Calculated properties

Crystal, Space group, System, Functional, Result
V2WSi, P42/mmc, (001) surface, r²SCAN, r2SCAN molecular adsorption energy of CH4 -0.26 eV
Fe3GaGe2(0001) surface, "P6/mmm, no. 191", -, r²SCAN, E_surf 1.55 J m-2
MoPd, "P-3m1, no. 164", -, r²SCAN, density ρ 11.05 g/cm3; decomposition energy (negative if stable) 134 meV atom⁻¹; cohesive energy 4.79 eV per atom; DOS(E_F) 0.90 per eV per atom
ScTi2Ir3, C2/m, (310) surface, PBEsol, E_surf 1.77 J m-2